Computed values

We ran r²SCAN on F(N) in boron nitride [F-43m] (charge state +2) and found that its displacement of F from the lattice site is 0.00 Å. When F(O) in magnesia (charge state +1) is calculated with r²SCAN, the displacement of F from the lattice site is 0.00 Å.